crystal & symmetry & system & functional & remark & result \\
\hline
bare (110) face of molybdenum & - & H2 adsorbed on a full inhibitor layer of (dimethylamino)trimethylsilane (bound by SiMe3(NMe2) → SiC5H14N* + ½ H2; 2.0 per nm²), slab cell with a surface area of 1.54 nm² & rev-vdW-DF2//r²SCAN+rVV10 & r2SCAN+rVV10 missed its lab check on layers' densities and losses & adsorption energy for molecular (undissociated) adsorption, negative if favorable -0.12 eV \\
Ru(0001) (clean surface) & - & ordered monolayer of the phosphonic acid C4H11O3P (R-PO(OH)2 → RPO3H* + ½ H2, R = butyl), grafting density 4.54 molecules/nm², 2 per simulation cell & optB88-vdW on rev-vdW-DF2 geometries & not checked against measurements & reaction energy per molecule relative to the uncoated surface and gas-phase molecules (negative = favorable) -2.55 eV \\
As on In's site near the interface of Al2O3 on In-terminated InAs(001) & - & 6.8 Å into the InAs from interface 1, the upper cation-terminated (001) face of InAs against Al2O3, at a site bonded to 4 As & HSE06 & one site in one model; one charge is only metastable; this method missed its lab check & E$_{t}$ − E$_{v}$ (+1/0), a-Al$_{2}$O$_{3}$ 2.89 eV; E$_{CBM}$(a-Al$_{2}$O$_{3}$) − ε(+1/0) 2.54 eV \\
W5Si3 & I4/mcm & Si on W's site paired with one W vacancy & RPBE + transition-state theory with r²SCAN vibrations & the same calculation in r2SCAN missed its lab check on diffusion in compounds; a lower path may exist & base-10 logarithm of the point-defect diffusivity (cm²/s) at 300 °C for migration within the basal plane -32.8 \\